Relaxed structures from a DFT study of As on Ga's site near the interface of Al2O3 on cation-terminated In0.5Ga0.5As(001)

They can include metastable forms and reference structures, such as a clean host or a free molecule. Learned potentials proposed many of the starting structures, and made any amorphous part.

A periodic cell (Al58As49Ga27H2In28O98, charge -2), relaxed in r2SCAN:
262
Lattice="11.849 0 0 0 11.7451 0 0.4268 0.5867 31.418" pbc="T T T"
In 6.538 5.63 0.022
In 0.47 0.11 0.079
Ga 9.095 3.129 0.095
O 7.875 10.6 0.124
Ga 2.677 3.323 0.247
In 11.427 6.602 0.276
In 6.129 0.064 0.454
Ga 8.964 9.271 0.849
Ga 2.913 9.172 0.869
As 4.379 4.761 1.498
As 7.642 1.816 1.648
As 10.251 4.71 1.653
As 7.512 7.488 1.74
As 1.683 1.682 1.819
As 1.543 7.471 1.825
As 10.541 10.773 1.867
As 4.423 10.638 2.01
In 0.045 3.222 3.128
In 5.913 3.284 3.068
Ga 9.011 0.351 3.212
Ga 3.099 6.082 3.192
Ga 8.876 6.1 3.227
In 5.987 8.97 3.31
In 0.07 9.119 3.317
Ga 3 0.361 3.396
As 1.687 4.64 4.63
As 7.63 10.542 4.631
As 4.457 1.812 4.705
As 10.303 1.817 4.679
As 7.501 4.672 4.655
As 4.311 7.593 4.735
As 10.289 7.576 4.666
As 1.668 10.561 4.773
In 6.016 0.248 6.139
Ga 8.905 3.237 6.097
In 0.098 6.14 6.115
Ga 8.952 9.07 6.148
In 11.881 0.311 6.178
Ga 3.039 3.227 6.166
In 5.97 6.157 6.191
Ga 2.983 9.088 6.231
As 10.347 4.619 7.526
As 1.668 1.764 7.625
As 7.57 1.8 7.562
As 4.364 4.696 7.647
As 7.584 7.631 7.633
As 4.38 10.559 7.609
As 10.285 10.563 7.616
As 1.593 7.632 7.664
Ga 8.939 0.373 9.031
Ga 8.985 6.051 8.984
Ga 3.012 0.27 9.097
In 5.963 3.198 9.104
In 11.918 3.219 9.118
Ga 3 6.179 9.101
In 6.005 9.154 9.12
In 11.821 9.101 9.171
As 7.639 4.637 10.51
As 10.286 7.427 10.529
As 4.396 7.616 10.532
As 7.608 10.691 10.452
As 4.367 1.746 10.573
As 10.364 1.713 10.575
As 1.643 4.726 10.572
As 1.611 10.579 10.584
As 8.348 8.443 11.716
In 6.244 6.328 11.939
In 6.077 0.343 12
Ga 8.999 3.207 12.007
Ga 3.043 3.275 12.011
Ga 2.991 9.052 11.956
In 11.933 6.143 12.145
In 11.848 11.952 12.184
As 4.449 10.492 13.333
As 4.492 4.765 13.371
As 10.122 10.415 13.414
As 1.683 1.799 13.462
As 7.654 1.818 13.517
As 10.369 4.605 13.589
As 1.653 7.694 13.569
As 7.617 7.326 13.959
Ga 3.115 12.01 14.727
Ga 9.116 0.312 14.887
In 5.975 3.267 14.939
Ga 3.105 6.144 14.876
In 6.04 9.167 14.934
In 11.728 9.104 14.997
In 11.995 3.19 15.103
Ga 9.102 5.938 15.262
As 1.625 10.711 16.193
As 4.537 1.504 16.292
As 7.527 10.804 16.321
As 4.499 7.601 16.379
As 1.83 4.723 16.454
As 10.401 1.631 16.55
As 7.638 4.456 16.625
As 10.456 7.45 16.725
Ga 2.9 9.077 17.41
Ga 8.784 9.106 17.497
Ga 3.109 2.923 17.598
In 6.426 6.455 17.753
In 0.466 0.5 18.002
Ga 8.898 2.834 18.06
In 6.119 0.416 18.238
O 1.571 8.001 18.189
In 0.528 6.19 18.255
O 7.396 8.161 18.386
O 1.67 2.14 18.583
O 4.37 3.339 18.941
O 7.893 1.477 18.958
H 9.661 3.702 19.102
O 2.809 10.058 19.105
O 8.773 10.152 19.148
O 3.405 6.027 19.518
O 4.383 0.708 19.602
Al 1.38 8.992 19.605
Al 7.234 9.298 19.745
O 5.732 10.221 19.695
O 0.769 4.649 19.761
Al 4.624 4.852 19.771
O 6.105 5.852 19.784
O 11.528 9.348 19.854
O 11.697 11.772 19.95
Al 1.198 2.979 20.054
Al 10.225 10.65 20.122
Al 4.07 10.795 20.136
O 11.854 6.996 20.521
Al 4.419 2.261 20.555
Al 8.06 1.477 20.755
O 11.524 2.514 20.827
O 6.32 2.212 20.908
Al 3.145 6.831 20.991
O 2.322 8.344 20.965
O 9.628 0.508 21.128
O 2.642 2.945 21.085
Al 0.515 5.533 21.244
O 7.249 8.22 21.198
Al 6.245 6.726 21.346
O 4.803 4.041 21.367
Al 11.054 8.364 21.358
O 8.611 3.105 21.519
O 9.646 9.587 21.455
Al 11.478 0.845 21.609
O 3.24 10.642 21.816
Al 10.345 3.293 21.935
Al 6.754 3.701 21.904
O 7.392 11.932 21.926
O 2.181 5.678 22.004
O 4.599 6.946 21.989
O 4.347 1.233 22.17
O 11.009 4.919 22.225
O 1.291 0.933 22.387
Al 3.123 4.088 22.424
O 6.977 5.452 22.352
O 9.93 7.41 22.481
Al 8.532 8.573 22.498
O 0.388 9.073 22.542
Al 2.206 9.27 22.48
Al 6.03 1.108 22.59
Al 9.034 11.487 22.798
Al 2.923 12.138 22.808
O 10.915 11.467 23.051
O 11.053 2.349 23.264
O 6.564 2.712 23.36
Al 10.327 6.033 23.473
O 1.65 3.754 23.603
O 2.925 8.113 23.645
O 4.202 4.758 23.693
O 8.581 9.975 23.685
Al 1.072 2.072 23.784
Al 3.843 6.566 23.782
O 7.634 7.696 23.836
Al 11.853 10.242 23.832
O 8.878 1.165 23.948
Al 7.33 5.991 24.033
O 1.831 10.341 24.096
O 9 5.182 24.237
O 6.202 0.469 24.367
O 2.839 1.3 24.355
O 11.79 6.365 24.439
Al 7.372 1.778 24.588
Al 1.221 5.108 24.721
O 5.3 6.809 24.742
Al 10.352 1.675 24.89
Al 8.2 8.942 25.099
Al 2.434 8.983 25.107
O 12.131 1.45 25.232
Al 5.077 4.679 25.24
O 6.841 4.802 25.246
O 11.052 9.557 25.241
O 2.664 5.94 25.252
O 6.375 9.548 25.39
O 9.5 7.571 25.56
Al 8.571 4.141 25.707
Al 11.431 7.769 25.704
O 10.267 3.353 25.787
Al 6.107 11.233 25.841
Al 3.731 1.476 25.877
Al 5.42 8.161 25.892
O 4.661 3.043 25.96
O 7.858 2.522 26.056
O 1.273 8.31 26.22
O 3.756 8.758 26.232
O 9.781 0.496 26.273
O 1.063 4.301 26.305
O 4.604 11.811 26.532
O 8.612 9.703 26.695
Al 10.309 10.505 26.696
Al 0.777 1.044 26.838
O 4.561 5.369 26.908
Al 2.649 5.107 27.013
O 2.429 1.494 27.118
Al 11.45 3.657 27.089
O 11.166 6.562 27.051
Al 9.403 6.651 27.057
O 6.591 7.476 27.082
O 12.132 11.17 27.062
O 6.978 12.049 27.198
O 8.747 5.043 27.252
Al 8.487 1.281 27.363
Al 2.625 8.091 27.606
Al 4.885 3.667 27.731
O 11.577 2.058 27.865
O 1.943 6.447 27.983
Al 7.643 8.839 28.032
Al 5.621 6.337 28.134
O 3.132 3.812 28.202
O 10.841 9.45 28.207
Al 5.439 12.102 28.345
O 4.183 7.556 28.423
O 6.064 9.711 28.435
O 4.94 2.091 28.457
O 8.797 2.666 28.524
O 6.288 4.618 28.475
Al 12.132 6.199 28.451
O 8.88 7.465 28.464
Al 0.388 10.404 28.617
Al 8.032 4.221 28.717
O 11.768 4.488 28.683
O 1.984 9.519 28.692
Al 3.107 1.957 28.757
O 9.262 12.053 28.82
O 3.733 11.9 29.138
Al 10.605 1.385 29.232
Al 5.211 8.567 29.438
Al 10.004 8.475 29.458
O 8.45 9.51 29.508
O 6.213 7.123 29.74
O 11.455 7.189 29.672
O 11.777 11.755 29.719
Al 3.044 10.476 29.768
Al 8.09 11.168 29.786
O 6.532 12.029 29.821
O 1.73 2.123 29.899
Al 0.653 3.528 30.021
O 8.349 4.751 30.421
O 10.907 2.664 30.559
O 4.196 9.384 30.59
H 4.12 3.236 30.682
O 1.504 4.654 31.05
O 10.448 8.801 31.177
O 2.148 10.78 31.244

A periodic cell (Al58As49Ga27H2In28O98, charge -2), relaxed in r2SCAN:
262
Lattice="11.849 0 0 0 11.7451 0 0.4268 0.5867 31.418" pbc="T T T"
In 6.551 5.641 0.024
In 0.481 0.112 0.079
Ga 9.114 3.143 0.101
O 7.91 10.62 0.119
Ga 2.695 3.323 0.23
In 11.455 6.622 0.271
In 6.157 0.077 0.453
Ga 9.003 9.291 0.837
Ga 2.936 9.182 0.87
As 4.405 4.756 1.491
As 10.287 4.725 1.649
As 7.67 1.826 1.653
As 7.56 7.501 1.718
As 1.713 1.688 1.809
As 1.574 7.478 1.829
As 10.575 10.776 1.879
As 4.452 10.647 2.005
In 0.087 3.234 3.122
In 5.943 3.293 3.074
Ga 9.048 0.365 3.213
Ga 3.138 6.089 3.188
Ga 8.919 6.122 3.219
In 6.039 8.984 3.289
In 0.111 9.126 3.332
Ga 3.03 0.372 3.391
As 1.723 4.655 4.63
As 7.539 4.698 4.636
As 7.665 10.561 4.628
As 4.486 1.819 4.707
As 10.349 1.827 4.671
As 4.377 7.599 4.708
As 10.332 7.587 4.683
As 1.715 10.572 4.78
In 6.06 0.273 6.146
Ga 8.951 3.269 6.062
In 0.155 6.16 6.147
Ga 8.989 9.094 6.149
In 11.911 0.313 6.182
Ga 3.069 3.235 6.168
In 6.013 6.165 6.191
Ga 3.068 9.094 6.203
As 7.609 1.86 7.534
As 10.371 4.629 7.521
As 1.701 1.765 7.628
As 4.415 4.693 7.645
As 7.633 7.633 7.637
As 1.71 7.651 7.642
As 4.448 10.558 7.62
As 10.323 10.563 7.63
Ga 8.96 0.409 8.986
Ga 9.028 6.052 9.008
Ga 3.053 0.266 9.095
In 6.013 3.223 9.121
In 11.944 3.234 9.114
Ga 3.071 6.176 9.106
In 6.023 9.098 9.138
In 11.868 9.053 9.14
As 7.506 10.837 10.398
As 10.394 7.4 10.463
As 1.65 10.553 10.547
As 10.356 1.739 10.563
As 4.395 1.759 10.563
As 1.69 4.726 10.565
As 7.621 4.71 10.557
As 4.474 7.576 10.612
As 9.29 9.556 11.535
Ga 9.005 3.244 12.007
Ga 3.063 3.274 11.986
Ga 3.017 9.054 11.963
In 11.922 0.261 12.092
In 6.003 0.363 12.082
In 11.917 6.092 12.106
In 6.198 6.256 12.18
As 4.424 10.474 13.387
As 1.698 1.839 13.464
As 7.631 1.846 13.52
As 4.453 4.723 13.461
As 1.638 7.659 13.536
As 10.331 4.626 13.602
As 7.92 7.686 13.558
As 10.296 10.637 13.614
Ga 3.071 12.002 14.739
In 6.091 9.05 14.831
Ga 3.064 6.152 14.917
Ga 8.981 0.382 15.006
In 5.946 3.225 15.01
In 11.951 3.206 15.095
Ga 8.853 6.014 15.103
In 11.732 8.971 15.055
As 1.574 10.69 16.189
As 4.492 1.468 16.322
As 7.445 10.751 16.325
As 4.502 7.603 16.366
As 1.788 4.719 16.473
As 10.374 1.663 16.585
As 7.604 4.466 16.632
As 10.347 7.387 16.696
Ga 2.883 9.068 17.394
Ga 8.766 9.101 17.506
Ga 3.079 2.917 17.61
In 6.396 6.45 17.769
In 0.432 0.488 18.01
Ga 8.849 2.85 18.084
O 1.544 7.986 18.17
In 6.093 0.386 18.253
In 0.46 6.191 18.25
O 7.378 8.152 18.4
O 1.643 2.124 18.588
O 4.348 3.325 18.949
O 7.861 1.457 18.965
H 9.589 3.724 19.139
O 2.799 10.036 19.096
O 8.755 10.149 19.152
O 3.404 6.02 19.515
O 4.359 0.693 19.613
Al 1.364 8.975 19.591
O 5.716 10.213 19.707
O 0.746 4.64 19.752
Al 4.614 4.837 19.775
O 6.097 5.835 19.798
Al 7.22 9.289 19.756
O 11.517 9.341 19.851
O 11.678 11.764 19.962
Al 1.175 2.971 20.055
Al 10.209 10.643 20.127
Al 4.049 10.779 20.139
O 11.822 6.981 20.502
Al 4.396 2.247 20.563
Al 8.036 1.465 20.762
O 11.502 2.506 20.827
O 6.298 2.203 20.92
Al 3.132 6.818 20.988
O 2.298 8.325 20.958
O 9.607 0.499 21.136
O 2.619 2.937 21.088
Al 0.495 5.523 21.235
O 7.233 8.212 21.208
O 4.783 4.031 21.374
Al 6.231 6.716 21.354
Al 11.038 8.354 21.352
O 8.589 3.093 21.529
O 9.633 9.57 21.451
Al 11.459 0.841 21.618
O 3.22 10.625 21.813
Al 10.326 3.287 21.937
Al 6.736 3.694 21.912
O 7.372 11.925 21.939
O 2.161 5.667 21.995
O 4.583 6.938 21.992
O 4.326 1.218 22.18
O 10.995 4.911 22.227
O 1.277 0.924 22.392
Al 3.107 4.082 22.424
O 6.96 5.444 22.364
O 9.921 7.4 22.483
Al 8.523 8.564 22.502
O 0.372 9.06 22.54
Al 2.189 9.254 22.473
Al 6.01 1.102 22.602
Al 9.016 11.488 22.808
Al 2.904 12.116 22.817
O 10.898 11.46 23.056
O 11.041 2.339 23.262
O 6.542 2.709 23.37
Al 10.318 6.026 23.478
O 1.641 3.748 23.608
O 2.912 8.104 23.642
O 4.189 4.753 23.695
O 8.574 9.97 23.687
Al 1.065 2.065 23.787
Al 3.837 6.562 23.787
O 7.631 7.691 23.844
Al 11.84 10.233 23.828
O 8.863 1.167 23.954
Al 7.317 5.988 24.042
O 1.821 10.335 24.088
O 8.99 5.178 24.243
O 6.19 0.466 24.377
O 2.827 1.287 24.362
O 11.784 6.359 24.441
Al 7.357 1.778 24.599
Al 1.216 5.104 24.724
O 5.3 6.806 24.739
Al 10.344 1.672 24.891
Al 8.198 8.938 25.104
Al 2.428 8.979 25.104
O 12.123 1.45 25.235
Al 5.071 4.663 25.238
O 11.048 9.552 25.242
O 6.833 4.794 25.253
O 2.659 5.939 25.254
O 6.373 9.543 25.394
O 9.499 7.566 25.565
Al 8.566 4.138 25.712
Al 11.428 7.765 25.706
O 10.262 3.35 25.788
Al 6.104 11.226 25.848
Al 3.726 1.464 25.879
Al 5.418 8.155 25.894
O 4.659 3.03 25.961
O 7.853 2.519 26.066
O 1.27 8.307 26.22
O 3.752 8.754 26.227
O 9.778 0.492 26.27
O 1.062 4.298 26.307
O 4.6 11.801 26.54
O 8.611 9.7 26.699
Al 10.309 10.502 26.698
Al 0.774 1.042 26.839
O 4.561 5.361 26.907
Al 2.648 5.102 27.014
O 2.427 1.487 27.121
Al 11.448 3.655 27.089
Al 9.402 6.645 27.061
O 11.166 6.556 27.052
O 6.593 7.469 27.081
O 12.13 11.168 27.063
O 6.977 12.046 27.2
O 8.747 5.038 27.257
Al 8.488 1.275 27.364
Al 2.624 8.089 27.604
Al 4.887 3.66 27.731
O 11.576 2.057 27.866
O 1.944 6.444 27.984
Al 7.646 8.834 28.036
Al 5.624 6.33 28.132
O 3.133 3.806 28.201
O 10.842 9.447 28.205
O 4.186 7.553 28.416
O 6.068 9.706 28.433
Al 5.442 12.097 28.351
O 4.943 2.086 28.459
O 8.809 2.659 28.533
O 6.292 4.611 28.476
Al 12.133 6.194 28.451
O 8.883 7.462 28.468
Al 12.235 10.407 28.621
Al 8.036 4.215 28.725
O 11.771 4.484 28.683
O 1.982 9.517 28.693
Al 3.11 1.951 28.758
O 9.268 12.045 28.811
O 3.737 11.896 29.142
Al 10.599 1.393 29.234
Al 5.213 8.563 29.434
Al 10.012 8.473 29.458
O 8.453 9.503 29.516
O 6.215 7.118 29.739
O 11.452 7.18 29.673
O 11.777 11.76 29.721
Al 3.046 10.472 29.768
Al 8.101 11.164 29.785
O 6.542 12.023 29.823
O 1.738 2.122 29.902
Al 0.662 3.529 30.021
O 8.353 4.754 30.427
O 10.915 2.67 30.563
O 4.201 9.38 30.587
H 4.141 3.246 30.664
O 1.522 4.657 31.04
O 10.491 8.83 31.162
O 2.158 10.781 31.248

A periodic cell (Al58As49Ga27H2In28O98, charge -1, net moment 1 μB), relaxed in r2SCAN:
262
Lattice="11.849 0 0 0 11.7451 0 0.4268 0.5867 31.418" pbc="T T T"
In 6.546 5.633 0.02
In 0.477 0.11 0.067
Ga 9.114 3.139 0.101
O 7.905 10.609 0.123
Ga 2.688 3.315 0.234
In 11.453 6.614 0.27
In 6.155 0.071 0.453
Ga 9.002 9.285 0.841
Ga 2.932 9.176 0.865
As 4.405 4.745 1.503
As 7.671 1.817 1.656
As 10.285 4.718 1.654
As 7.562 7.484 1.725
As 1.709 1.674 1.814
As 1.573 7.471 1.829
As 10.576 10.776 1.883
As 4.45 10.638 2.005
In 0.084 3.225 3.118
In 5.946 3.279 3.077
Ga 9.048 0.364 3.217
Ga 3.135 6.085 3.188
Ga 8.917 6.102 3.228
In 6.038 8.973 3.279
In 0.113 9.12 3.327
Ga 3.031 0.361 3.392
As 1.722 4.642 4.631
As 7.665 10.551 4.625
As 4.487 1.807 4.715
As 10.348 1.829 4.688
As 7.543 4.669 4.658
As 4.378 7.594 4.713
As 10.331 7.579 4.681
As 1.718 10.56 4.788
In 6.063 0.257 6.139
Ga 8.957 3.256 6.105
In 0.144 6.142 6.132
Ga 8.994 9.09 6.139
In 11.915 0.31 6.177
Ga 3.068 3.225 6.167
In 6.007 6.148 6.183
Ga 3.081 9.092 6.208
As 1.704 1.756 7.633
As 7.611 1.817 7.567
As 10.366 4.648 7.562
As 4.414 4.68 7.649
As 1.726 7.617 7.624
As 7.628 7.628 7.622
As 4.459 10.554 7.639
As 10.33 10.554 7.627
Ga 8.965 0.37 9.019
Ga 8.995 6.081 9.026
Ga 3.06 0.266 9.099
In 6.017 3.216 9.122
In 11.942 3.219 9.112
Ga 3.073 6.158 9.112
In 11.926 9.046 9.091
In 6.016 9.056 9.134
As 10.408 7.434 10.478
As 1.659 10.556 10.549
As 7.525 10.747 10.456
As 4.408 1.748 10.572
As 10.354 1.735 10.574
As 1.681 4.715 10.567
As 7.612 4.713 10.564
As 4.46 7.56 10.62
As 9.587 9.732 11.387
Ga 3.062 3.264 11.992
Ga 9.005 3.252 12.002
Ga 3.023 9.06 11.962
In 6.008 0.347 12.101
In 11.95 0.284 12.103
In 11.937 6.1 12.122
In 6.166 6.23 12.191
As 4.418 10.471 13.4
As 1.701 1.85 13.485
As 7.629 1.856 13.511
As 4.435 4.704 13.475
As 1.658 7.66 13.542
As 7.868 7.682 13.538
As 10.335 4.635 13.592
As 10.324 10.614 13.628
Ga 3.078 12.009 14.751
Ga 3.059 6.142 14.932
In 6.075 9.04 14.85
Ga 8.951 0.375 14.984
In 5.944 3.224 15.017
In 11.943 3.217 15.108
Ga 8.899 6.063 15.07
In 11.773 8.955 15.081
As 1.581 10.702 16.197
As 4.494 1.475 16.334
As 7.431 10.756 16.318
As 4.493 7.59 16.38
As 1.775 4.726 16.487
As 10.369 1.639 16.559
As 7.615 4.517 16.581
As 10.344 7.405 16.696
Ga 2.888 9.072 17.402
Ga 8.759 9.12 17.504
Ga 3.074 2.924 17.619
In 6.398 6.458 17.788
In 0.43 0.491 18.02
Ga 8.86 2.865 18.05
O 1.531 8.004 18.159
In 6.092 0.398 18.27
In 0.466 6.202 18.282
O 7.377 8.168 18.398
O 1.633 2.13 18.586
O 7.859 1.496 18.945
O 4.345 3.336 18.946
H 9.606 3.745 19.091
O 2.806 10.04 19.092
O 8.753 10.168 19.14
O 3.394 6.029 19.513
O 4.351 0.705 19.606
Al 1.362 8.988 19.59
O 5.724 10.238 19.694
O 0.743 4.64 19.759
Al 4.603 4.845 19.781
O 6.091 5.838 19.799
Al 7.223 9.302 19.761
O 11.512 9.345 19.841
O 11.68 11.768 19.963
Al 1.171 2.972 20.062
Al 10.207 10.651 20.128
Al 4.05 10.79 20.141
O 11.815 6.978 20.486
Al 4.393 2.254 20.569
Al 8.036 1.479 20.754
O 11.492 2.511 20.822
O 6.296 2.211 20.911
Al 3.126 6.823 20.992
O 2.291 8.33 20.951
O 9.602 0.504 21.125
O 2.618 2.94 21.086
Al 0.49 5.526 21.243
O 7.225 8.219 21.204
Al 11.031 8.355 21.344
O 4.776 4.035 21.375
Al 6.226 6.722 21.359
O 9.623 9.566 21.435
O 8.589 3.103 21.517
Al 11.454 0.851 21.626
O 3.218 10.627 21.806
Al 10.322 3.293 21.94
Al 6.734 3.699 21.912
O 7.37 11.931 21.926
O 2.154 5.67 21.994
O 4.579 6.939 21.99
O 4.326 1.216 22.175
O 10.99 4.916 22.231
O 1.276 0.929 22.389
Al 3.101 4.086 22.428
O 6.955 5.449 22.364
O 9.92 7.403 22.477
Al 8.52 8.566 22.5
O 0.366 9.062 22.53
Al 2.184 9.256 22.471
Al 6.009 1.102 22.603
Al 9.009 11.495 22.805
Al 2.901 12.116 22.816
O 10.892 11.457 23.044
O 11.039 2.333 23.254
O 6.541 2.709 23.367
Al 10.31 6.034 23.484
O 1.637 3.751 23.607
O 2.909 8.105 23.638
O 4.187 4.754 23.697
O 8.573 9.974 23.68
Al 1.067 2.066 23.789
Al 3.837 6.564 23.796
O 7.632 7.694 23.839
Al 11.835 10.233 23.822
O 8.859 1.173 23.95
Al 7.301 5.995 24.048
O 1.817 10.337 24.079
O 8.981 5.183 24.243
O 6.19 0.466 24.375
O 2.825 1.288 24.36
O 11.782 6.363 24.439
Al 7.353 1.781 24.601
Al 1.213 5.109 24.725
O 5.309 6.811 24.733
Al 10.341 1.674 24.892
Al 8.199 8.942 25.101
Al 2.426 8.982 25.1
O 12.12 1.451 25.233
Al 5.069 4.647 25.238
O 11.046 9.554 25.238
O 6.829 4.789 25.252
O 2.659 5.943 25.253
O 6.375 9.544 25.393
O 9.498 7.566 25.561
Al 8.564 4.139 25.709
Al 11.428 7.768 25.705
O 10.261 3.353 25.783
Al 6.101 11.226 25.847
Al 3.721 1.458 25.88
Al 5.42 8.157 25.893
O 4.658 3.021 25.963
O 7.852 2.52 26.07
O 1.269 8.311 26.217
O 3.752 8.755 26.221
O 9.775 0.493 26.267
O 1.062 4.3 26.306
O 4.596 11.797 26.54
O 8.612 9.699 26.699
Al 10.309 10.503 26.698
Al 0.768 1.043 26.839
O 4.561 5.355 26.903
Al 2.648 5.102 27.016
O 2.423 1.485 27.123
Al 11.446 3.658 27.087
Al 9.402 6.644 27.058
O 11.166 6.557 27.05
O 6.594 7.468 27.081
O 12.124 11.169 27.062
O 6.972 12.046 27.2
O 8.749 5.035 27.257
Al 8.486 1.27 27.362
Al 2.623 8.09 27.599
Al 4.886 3.657 27.733
O 11.574 2.061 27.866
O 1.944 6.446 27.983
Al 7.648 8.832 28.035
Al 5.624 6.326 28.127
O 3.132 3.805 28.204
O 10.841 9.445 28.207
Al 12.133 6.196 28.449
O 4.187 7.552 28.41
O 6.071 9.705 28.438
Al 5.439 12.094 28.352
O 4.941 2.084 28.464
O 8.826 2.655 28.538
O 6.294 4.606 28.474
O 8.883 7.458 28.467
Al 12.23 10.41 28.621
Al 8.039 4.21 28.722
O 11.771 4.486 28.684
O 1.979 9.518 28.691
Al 3.108 1.948 28.757
O 9.26 12.039 28.81
O 3.735 11.894 29.144
Al 10.579 1.406 29.226
Al 5.211 8.559 29.432
Al 10.011 8.47 29.458
O 8.453 9.496 29.52
O 6.209 7.11 29.741
O 11.452 7.177 29.676
O 11.768 11.766 29.719
Al 3.043 10.468 29.765
Al 8.097 11.156 29.786
O 6.54 12.021 29.827
O 1.74 2.123 29.908
Al 0.66 3.529 30.019
O 8.349 4.747 30.431
O 10.912 2.673 30.566
O 4.197 9.375 30.586
H 4.145 3.248 30.675
O 1.515 4.651 31.053
O 10.487 8.821 31.169
O 2.154 10.776 31.248
